Computed values

Compound & Theory & C-H distance in the transition state (breaking bond) [Å] & H-O distance in the transition state (forming bond) [Å] & Magnitude of the transition state's imaginary frequency (rigid slab) [cm-1] & Net Bader charge on the adsorbate in the transition state [e] & Zero-point correction to the forward barrier [eV] \\
\hline
cyclo[CCHCHCHCHCH]_ad + O_ad → cyclo[CCCHCHCHCH]_ad + OH_ad on the (10-11) surface of Ru & rev-vdW-DF2 & 1.60 & 1.32 & 1648 & -1.37 & -0.14 \\